Computed values

formula  system  theory  remark  ε(0/-1) − E_VBM, 4H-SiC [eV]
C-for-Si substitution in the near-interface region of SiO₂ on polar-oriented 4H-SiC  1.4 Å into the 4H-SiC from interface 2, the C face, (000-1), of 4H-SiC against SiO2  HISS  one site in one model; one charge is only metastable; the same calculation in HSE06 missed its lab check  3.95